cyclo[CH(SiI)CHCHCHCH]* decomposition to adsorbed cyclopentadienyl and SiI* over Ni-terminated δ-Ni₂Si(100) (indexed with b < a < c) was studied in RPBE//rev-vdW-DF2, where its activation barrier from the adsorbed reactant equals 0.63 eV.

A C atom (in C9H10O3Ru; bonded to 3 C, and to Ru of the surface) of reacted tricarbonyl(2,3-dimethylbutadiene)ruthenium (split into C8H10O2Ru (on Ru) and CO (on Ru)) on adsorbate-free Ru(0001) (surface concentration Γ = 0.99 nm⁻²) was studied in PBEsol ΔSCF on r2SCAN+rVV10 geometries (remark: not checked against measurements; other products may be lower), where its core-level C 1s binding-energy shift (relative to C bonded to 3 C and Ru in gaseous Ru(dmbd)(CO)3, after adding the adsorbate-free surface's work function) equals -1.44 eV.

The etch step *OH + *OH → *O + H2O(g) (H2O forming from OH and a neighbouring OH; once the site has reacted with 2 HBr) on α-Al₂O₃ (0001) surface without adsorbates (1.37 nm² surface cell) was studied in r2SCAN+rVV10 (remark: not checked against measurements; may include halogens' moves to other cations; other bonds change too; the initial surface may have a lower form), where its reaction energy (to the separated products, at the best site found) equals 2.84 eV.

Within ωB97M-V/C-PCM//B3LYP-D4, Si nitride Si-N scission by H₃PO₄ (Si(NH₂)₃-NHSi(OH)₃ cluster, aqueous phase) (extra explicit waters: 3, etchant: 1 M, mechanism: associative) (remark: this method missed its lab check; the change with temperature is unreliable; probably overstates the barrier, as another protonated group would leave first; ωB97M-V's Si-N barriers are far below those from measured etch rates) is found to have a log10 of the Eyring rate per bond in s⁻¹ (80 °C, 1 mol/L of etchant) of 3.2 and a log10 of the Eyring rate per bond in s⁻¹ (160 °C, 1 mol/L of etchant) of 4.7.

Within r²SCAN, the Σ5 (740)/(810)[001] asymmetric tilt grain boundary in diamond-cubic Si is found to have a shortest Si-Si distance of 2.31 Å.

Si–O scission (cluster: Si(CH₃)₂(OH)-OSi(OH)₃, model for: low-k SiCOH, etchant: aq. F⁻) (microsolvated by 3 additional H2O, c(etchant) = 1 mol/L, direct path without an adduct) was studied in r2SCAN-D4/SMD//B3LYP-D4 (remark: this method missed its lab check; the change with temperature is unreliable; a lower path may exist), where its log10 of the Eyring rate per bond in s⁻¹ (80 °C, 1 mol/L of etchant) equals -3.5.

Within ωB97X-D3(BJ), gaseous OsMe2⁺ (quartet, cation of: dimethylosmium) is found to have a zero-point energy of 1.919 eV.

gaseous IrMeCl3 (name: trichloro(methyl)iridium) was studied in ωB97M-V//ωB97X-D3(BJ) (remark: not checked against measurements; a ground state's spin is unsure), where its adiabatic electron affinity equals 3.48 eV and its anion vertical detachment energy equals 3.68 eV.